Simulation summary

the aqueous cleavage of the Si-N bond of SiH3-NHSiH3 (a cluster model of hydrogen-rich nitride or polysilazane) by HF2⁻, 3 further explicit waters, etchant at 1 mol/L, associative path; ωB97M-V/SMD//B3LYP-D4 (remark: this method missed its lab check; no saddle was found, so a constrained structure stands in for it); ΔG of TS2 vs. separated reactants (Si–N cleavage, 25 °C) 3.0 kJ mol⁻¹
free-standing (011) slab of polar orthorhombic (Pca21) Hf0.5Zr0.5O2 with 8 cation layers, polar axis c, Hf and Zr in alternate planes, with 1 NH3 taken up on each face per 37 Å² cell; r²SCAN+rVV10 (remark: not checked against measurements; it may have no barrier to the lower form; only metastable); fraction of the bulk polar displacement present at the slab centre, along the bulk polar direction 65 %; modulus of the in-plane polar displacement uIP (cations relative to anions, slab centre) 0.197 angstrom; polar cation shift u⊥ w.r.t. anions (film center, toward the + face) 0.067 angstrom
ZrO2:Mg (Pca2₁, 3.12% cation-site substitution, 1.56% of O sites vacant for charge balance), (111) film at -1% biaxial strain, one quasi-random Zr31MgO63 cell, uniform polarization reversal with the polar and spacer layers swapping roles; r²SCAN+rVV10 (remark: this method missed its lab check; real films switch at far lower fields); forward intrinsic coercive field (maximum-slope estimate from the switching path) 8.7 MV/cm; intrinsic coercive field for backward switching, from the steepest slope of the energy path 6.1 MV/cm
β-Si3N4 (P63/m), C replacing N neighboring an O interstitial defect, in its lowest form at each charge; HSE06 (remark: not checked against measurements); lowest principal elastic dipole moment at charge -1 and EF = Ev (positive sign: defect expands the lattice) -0.5 eV; intermediate principal value of the elastic dipole tensor (positive = expansive) for charge state -1, Fermi level at the VBM 6.6 eV; most positive principal value of the elastic dipole tensor for charge state -1, Fermi level pinned at the VBM (positive for an expansive defect) 14.1 eV
Hf0.5Zr0.5O2:Sr (Pca2₁, 3.12% cation-site substitution, 1.56% of O sites vacant for charge balance), (111) film at +3% biaxial strain, one quasi-random Zr16Hf15SrO63 cell, single domain, axis 1 the long one and 3 along the polarization as counted from fluorite; PBEsol (remark: not checked against measurements; functionals disagree widely); effective piezoelectric coefficient d33,f of a clamped film along the film normal 3.68 pm/V
surface decomposition of CH2N* to CH2* + N* on the Si termination of tetragonal-phase WSi2(112); harmonic transition-state theory on r²SCAN+rVV10//rev-vdW-DF2 (remark: the same calculation in rev-vdW-DF2 missed its lab check on barriers; the surface itself rearranges); log10 of the rate constant of the forward reaction in s⁻¹ at 200 °C 2.3; log10 of the rate constant of the forward reaction in s⁻¹ at 300 °C 4.2; log10 of the rate constant of the forward reaction in s⁻¹ at 400 °C 5.5; log10 of the reverse rate coefficient in s⁻¹ per surface site at 300 °C, for unit coverages of the reacting species -0.9
elementary step RuCl2(CO)3* → RuCl2(CO)2* + CO* on the Ru/Si-terminated (110) surface of RuSi in the CsCl structure type; r²SCAN+rVV10//rev-vdW-DF2 (remark: this method puts whole depositions too far uphill); reaction energy with each species adsorbed separately -0.89 eV
Al–Sb bond oxidation in Al(OH)2(H2O)-SbH2 (AlSb cluster model) by aqueous Br2, 3 further explicit waters, etchant at 1 mol/L, one-step oxidation; r²SCAN-D4/SMD//B3LYP-D4 (remark: this method missed its lab check; the metal has fewer neighbors than in many solids, so may react far more easily than its film; the metal may hold too few waters; ωB97M-V's barriers on metals are below measured ones); Gibbs free energy barrier at 25 °C (largest rise from the reactants or any preceding minimum) 26.4 kJ mol⁻¹; common logarithm of the transition-state theory (TST) rate per bond per second in 1 molar etchant at 25 °C 8.2
chlorinated monoclinic HfO2(-111), with 2.3 terminal Cl and 6.9 bridging Cl per nm², 1.31 nm² cell; HSE06-D3(BJ)//r²SCAN+rVV10 (remark: includes the strain of a crowded layer); slab highest occupied molecular orbital (HOMO) energy, E − E_vac -8.45 eV; LUMO energy of the slab relative to the vacuum level -3.81 eV
H_O in an amorphous-Al2O3 stack between Mo(110) electrodes carrying 6.2×10¹⁴ additional O per cm², 9.1 Å from the electrode's outer plane at interface 1, in the amorphous Al2O3, at a site bonded to 3 Al, 8.9×10¹³ per cm²; LAK (remark: one site in one model; includes a wider rearrangement of the stack; a lone defect's would differ; not checked against measurements); E_form (EF = electrode Fermi level, μ referenced to molecular H2 and O2) 6.24 eV
Ir (Fm-3m), freestanding 0.67 nm thick membrane with (111) surface orientation, made, 3 atomic layers, with 7.8 H atoms/nm² adsorbed in an ordered layer on the top face, 300 K, current along [10-1], by projection on atomic spheres; r²SCAN; fraction of the ballistic conductance carried by the adsorbed H atoms 0.1 %; layer-resolved ballistic conductance fraction (layer 1 from the top) 31.9 %; layer-resolved ballistic conductance fraction (layer 2 from the top) 31.5 %; layer-resolved ballistic conductance fraction (layer 3 from the top) 36.4 %
Si(100)-(2×1):F with one F on each dimer atom, etch step (*Ge)SiF3 + *Ge-F → *Ge + *Ge + SiF4(g) (SiF4 leaving, with a neighbour's F; once the site has reacted with 2 F2; Ge in place of three of the site's Si neighbours), 1.18 nm² cell; RPBE//r²SCAN+rVV10 (remark: r2SCAN+rVV10 missed its lab check on desorption); reaction energy to the separated products -1.48 eV; energy change on desorption of the gaseous product -0.25 eV
the (0001) twin boundary in WC-type WC; r²SCAN (remark: not checked against measurements); γGB 0.751 J/m²; areal excess volume -0.10 angstrom
amorphous phase of In-Ga-Zn-O with 2:3:1 cation stoichiometry, O atom (bonded to 2 In and 2 Ga; 2.73 Å from the defect) at interstitial H (charge -1; as H on metal; nearest metals In at 1.8 Å, In at 2.1 Å, Ga at 2.9 Å, In at 3.0 Å and Ga at 3.4 Å); LAK on r²SCAN geometries (remark: such values missed their lab check; a learned potential made the glass; usually not the lowest form at this charge); oxygen-17 quadrupolar coupling C_Q -2.74 MHz
bare (0001) face of ruthenium, reaction [C4H9S]* + AlMe2(OiPr) → Me* + [C4H9S]AlMe(OiPr) (AlMe2(OiPr) = isopropoxodimethylaluminium) at a full inhibitor layer of butanethiol (bound by BuSH → C4H9S* + ½ H2; 5.7 per nm²), 1.57 nm² cell; optB88-vdW//r²SCAN+rVV10 (remark: not checked against measurements); reaction energy from the separated reactants to the separated products 1.76 eV
single gas-phase pair of neutral Be and Os atoms, lowest electronic state found, relative to the separate atoms; scalar-relativistic PBE0 (remark: not checked against measurements; lacks spin-orbit coupling, which matters here); energy relative to the separated atoms at R = 1.3 Å 7.588 eV; energy relative to the separated atoms at R = 1.4 Å 3.659 eV; energy relative to the separated atoms at R = 1.5 Å 1.160 eV; energy relative to the separated atoms at R = 1.6 Å -0.383 eV; energy relative to the separated atoms at R = 1.8 Å -1.743 eV